Ta5W3 in No. 123, Sc substitutional on Ta (Sc_{Ta}) (site 3 of 3), 1 in 20 by DFT-PBEsol => substitutional energy 1.25 eV
Sr2SbBr in No. 141 by HSE12 (remark: doubtful) => electron effective mass m* 0.39 mₑ
HfTaS3Se, Nb substitutional on Ta (Nb_{Ta}) in a sheet, 1 in 6 by DFT-r2SCAN => substitutional energy -0.19 eV
YCoSb2 in P4/nmm, neutral Co vacancy, 32-atom cell by PBEsol+DMFT => largest persistent d-electron local moment in the paramagnet 0.567 μB, largest instantaneous d-shell moment m_inst 1.451 μB
NbRh2Al3, film with its surfaces parallel to the (110) planes, about 8 Å thick (on the ordered crystal's own axes) by AM05 => near-Fermi-level density of states (DOS, window half-width ≈ 0.2 eV) 0.633 states/eV per atom
HfFeNiSi2 (100) surface in No. 119, 7.4 Å film by HISS (remark: doubtful) => E_vac − E_F 4.58 eV
ZnGa2S4 in P-42m, As substituting for S, 1 in 16 by DFT-HSE06 => unit-cell edge length a 5.222 Å, c-axis lattice parameter 5.477 Å, average of the 3 shortest interatomic distances from the doping site 2.424 Å, per-atom volume change ΔV/V_0 1.563 %
Cd3Hg2ZnSbSe5 in No. 1, close pair by PBE0 => theoretical largest spacing between adjacent energy levels near the Fermi level 1.477 eV, theoretical energy separation between the highest filled and lowest empty states 1.477 eV
Y6GeTe3Se2 (010) surface in No. 12, 12.4 Å film by DFT-HSE06 => E_vac − E_F 2.70 eV
Zr2AuC in No. 11, neutral C vacancy (V_{C}), 32-atom cell by DFT-r2SCAN => near-Fermi-level density of states (DOS, window half-width ≈ 0.4 eV) 0.577 states/eV per atom
Cu2GeS3 in No. 36 by DFT-r2SCAN => unit-cell edge length a 11.09 Å, cell length b 6.437 Å, c-axis lattice parameter 6.150 Å
ScCu4In in No. 216, Zn substitutional on Cu (Zn_{Cu}), 1 in 16 by HSE03 => near-Fermi-level density of states (DOS, window half-width ≈ 0.4 eV) 0.265 states/eV per atom
Mg2GeO4 in No. 227, Si substitutional on O (Si_{O}), 1 in 32 by SOGGA (remark: doubtful: it includes the strain energy of another functional's geometry) => substitutional energy 9.63 eV
Mg3Zn4O7 in No. 44, neutral Zn vacancy (V_{Zn}) (site 2 of 2), 28-atom cell by DFT-PBEsol => total spin moment per cell 2 μB, largest atomic spin magnetic moment 0.351 μB
MgZrCo2 (110) surface in No. 225, 6.5 Å film by DFT (LDA) => near-Fermi-level density of states (DOS, window half-width ≈ 0.2 eV) 0.841 states/eV per atom
Co3Si7 in No. 229, Ge substitutional on Si (Ge_{Si}) (4-fold site), 7.14% Ge by B3LYP+SOC (remark: doubtful: differences from other cells or methods may come from unequal k-meshes, smearings or other settings) => theoretical largest spacing between adjacent energy levels near the Fermi level 0.859 eV, theoretical energy separation between the highest filled and lowest empty states 0.859 eV
PrCuSb2 (100) surface in No. 129, 4.3 Å film by DFT-PBEsol => surface formation energy 0.85 J/m^2
Ti2WMoC4 (11-20) surface in No. 160, 6.1 Å film by DFT-PBEsol => surface formation energy 3.15 J/m^2
Pd7Cu5 (100) surface in No. 12, 10.8 Å film by vdW-DF-cx (remark: doubtful: it includes the strain energy of another functional's geometry) => surface formation energy 2.18 J/m^2
CaMgY2 in P4mm, neutral Y vacancy (next to 4 Ca and 8 Y), 32-atom cell by DFT-r2SCAN => near-Fermi-level density of states (DOS, window half-width ≈ 0.4 eV) 1.281 states/eV per atom
Rh7Co in No. 225, neutral Co vacancy (V_{Co}), 32-atom cell by DFT-HSE06 (remark: not the ground state) => near-Fermi-level density of states (DOS, window half-width ≈ 0.4 eV) 0.799 states/eV per atom, spin polarization P close to the Fermi level -7.95 %, largest atomic spin magnetic moment 2.572 μB
La3CuGeS7 in P63, P substituting for S (site 2 of 3), 1 in 14 by DFT-r2SCAN => substitutional energy 2.84 eV
MgLaIr2Ge2 in No. 164, Ca substitutional on La (Ca_{La}), 1 in 6 by PET-OMat-S (machine-learned potential) => substitutional energy 0.93 eV
Mg3Zr4 in No. 139 by DFT-PBEsol (remark: without LO-TO splitting) => top zone-centre optical mode 232 cm⁻¹
AgCuIn4 in No. 66, neutral In vacancy (V_{In}) (site 2 of 2), 36-atom cell, from the pure elements by PET-OMAD-S (machine-learned potential) => energy of formation 0.69 eV
LiEuPSe4 in No. 40 by PBEsol+SOC => near-Fermi-level density of states (DOS, window half-width ≈ 0.4 eV) 0.898 states/eV per atom, largest atomic spin magnetic moment 6.525 μB, maximum on-site orbital magnetic moment (absolute value) 0.318 μB
Na2HgF4 in C2/m, (001) surface, 5.1 Å film by DFT-PBEsol => theoretical direct gap E_g,dir 2.664 eV
K3YCl6 in No. 148 by DFT-PBEsol => stiffness matrix element C44 6.84 GPa, ν_H 0.328, isotropic aggregate V_P 3.374 km/s, aggregate shear-wave velocity V_S 1.708 km/s, Θ_D (elastic) 179.6 K
Zr4SnSe10, sheet by HSE12 => IP 6.55 eV
Ba4Mg3Ag (110) surface in No. 123, 8.9 Å film by DFT-r2SCAN => E_vac − E_F 2.51 eV
ZrSn2Se6 in No. 163 by rev-vdW-DF2 => unit-cell edge length a 6.691 Å, c-axis lattice parameter 12.20 Å, density ρ 5.636 g cm⁻³, average nearest-neighbor distance 2.732 Å, average distance d_avg from Sn to the 6 nearest atoms 2.748 Å
Bi2InS4I (010) surface in No. 12, 3.9 Å film by DFT-HSE06 => theoretical energy gap 2.98 eV